Calculated properties

r²SCAN+D3(BJ) gives Zr$_3$Te$_2$Se (C2/m) an average nearest-neighbor distance at the 9-coordinate Zr site of 3.041 Å.
r2SCAN gives HfZr2NiSi4 (Pm) an average nearest-neighbor distance at the 9-coordinate Zr site of 2.820 Å.